DFT results

[ωB97M-V//ωB97X-D3(BJ)] gas-phase dissociation YCp2(SH)⁻ → YCp(SH) + Cp⁻ (remark: not checked against measurements): D(0 K) = 3.28 eV
[ωB97M-V//ωB97X-D3(BJ)] gas-phase dissociation ScCp2H⁻ → ScCp2 + H⁻ (remark: not checked against measurements): D(0 K) = 2.39 eV
[ωB97M-V//ωB97X-D3(BJ)] gas-phase dissociation WCl5(OSiMe3)⁺ → WCl4(OSiMe3)⁺ + Cl (remark: not checked against measurements; the ion is at best metastable): D(0 K) = 0.56 eV
[ωB97M-V//ωB97X-D3(BJ)] the gas-phase dissociation TiCl3(dmp)⁻ → TiCl2(dmp) + Cl⁻, dmp: 3-dimethylaminopropyl (remark: not checked against measurements): D(0 K) = 2.07 eV
[ωB97M-V//ωB97X-D3(BJ)] the gas-phase dissociation SiMe3(hfac)⁻ → SiMe3⁻ + hfac, hfac: hexafluoroacetylacetonato (remark: not checked against measurements): D(0 K) = 5.37 eV
[ωB97M-V//ωB97X-D3(BJ)] gas-phase dissociation Pt(CO)3(PMe3)⁺ → Pt(CO)3⁺ + PMe3 (remark: not checked against measurements; far from the other functionals): D(0 K) = 2.50 eV
[ωB97M-V//ωB97X-D3(BJ)] gas-phase dissociation ScCl3(PH3)⁻ → ScCl2(PH3)⁻ (as loosely held pieces) + Cl (remark: not checked against measurements): D(0 K) = 5.51 eV
[ωB97M-V//ωB97X-D3(BJ)] gas-phase dissociation CrO2(OH)(OtBu)⁻ → CrO2(OtBu)⁻ + OH (remark: not checked against measurements; the double hybrid and the other functionals disagree): D(0 K) = 3.42 eV